First-principles data

According to DFT-PBEsol, adsorbed Br* on the (111) facet of Cu (Fm-3m, No. 225) (unreconstructed stepped (332) surface, 11.7 Å wide terraces, close-packed B steps with triangular microfacets, Br adsorbed in fcc hollows at the terrace center every 7.6 Å parallel to the step, each bound to 3 terrace Cu) has a height relative to the unrelaxed terrace of 1.95 Å and a minimum Br-Cu distance of 2.46 Å.